the gas-phase reaction Al(iPr-amd)I2 → AlHI2 + CH3CH(CH3)NC(CH3)NC(CH3)CH3, iPr-amd: N,N'-diisopropylacetamidinate
functional: PBE0-D3(BJ)
remark: a bond opens before this saddle, over an unknown barrier
ν‡ (magnitude of the imaginary frequency): 361 cm⁻¹
transition-state C–H bond length for the bond being broken: 1.787 Å
transition-state Al–N bond length for the bond being broken: 3.016 Å
transition-state Al–H distance for the bond being formed: 1.615 Å